When gaseous SiH2(NsBu2) (name: (di-sec-butylamido)dihydridosilicon) is calculated with ωB97M-V//ωB97X-D3(BJ), the contribution of silicon 3p atomic orbitals to the molecular orbital holding the excess electron in the relaxed anion is 68 %, the contribution of silicon 3s atomic orbitals to the molecular orbital holding the excess electron in the relaxed anion is 18 %, the contribution of hydrogen 1s atomic orbitals to the molecular orbital holding the excess electron in the relaxed anion is 7 % and the rms radius of the anion orbital holding the extra electron after geometry relaxation is 1.8 Å.
When tetrakis(dimethylamido)hafnium adsorbed on bare (0001) face of ruthenium (1.01 nm² slab cell, gas phase at 10 Pa) is calculated with transition-state theory on optB88-vdW//r2SCAN+rVV10 (remark: not checked against measurements; crowded by its periodic images), the log10(θ) at adsorption-desorption equilibrium for the intact molecule, 250 °C, reactions ignored is 0.0.